Calculated properties

At the transition-state theory on r2SCAN+rVV10 (no better than guessing on published processes) level, the initial uptake of MoCl5 with no inhibitor on bare Mo(110) versus hydroxylated wurtzite ZnO(0001), with 5.6 bridging OH per nm² (gas-phase precursor at a pressure of 10 Pa) (remark: this method missed its lab check on sticking probabilities; first steps on ideal surfaces, not a film's selectivity; this approach missed its lab check on selectivity; uptake on Mo(110) may be too high; uptake on ZnO may be too high) shows a log10[uptake rate on Mo(110) / uptake rate on ZnO] at 250 °C of 0.0, a log10[uptake rate on Mo(110) / uptake rate on ZnO] at 400 °C of 0.0 and a log10[uptake rate on Mo(110) / uptake rate on ZnO] at 550 °C of 0.0.